DFT results

formula; case; theory; remark; increase in IIR per cell, reported as one line of the same peak amplitude [km/mol]
SiO2(101) (α-cristobalite, 4.9 single silanols/nm²); "gain peak (mostly the antisymmetric C-H stretch of CH3 bonded to N; the 2nd highest in wavenumber of 3 such) in the infrared difference spectrum (after less before, reacting groups only, field normal to the surface, 20 cm-1 line width) of the step O-H* + HfCp(NMe2)3 → O-Hf(NMe2)3* + CpH, A_cell = 1.6 nm²"; r2SCAN+rVV10; "not checked against measurements; the product may have lower forms"; 25